First-principles data

Within DFT (PBEsol), substitutional Ga on the Mg site (GaMg) in B4 magnesium monoxide (1 in 18) is found to have an a-axis lattice constant of 3.296 Å, a lattice constant c of 5.089 Å, a mean dopant–neighbour distance over the 4 closest atoms of 1.911 Å and a change in average atomic volume of 1.178 %. Substitutional P on the Se site (PSe) (next to 3 Sb) in monoclinic BiSb3Se3Te3 [Cm] (1 in 9) was studied in PBE+D3(BJ), where its substitution energy equals 1.17 eV. Within PBE+D3(BJ), the (11-20) face of rhombohedral caesium hexafluorobismuthate (CsBiF6) [R-3] (8.2 Å film) is found to have an electron affinity of 6.78 eV. rhombohedral AlGaNAs [R3m] was studied in DFT (PBE), where its a-axis lattice constant equals 3.546 Å and its lattice constant c equals 18.26 Å.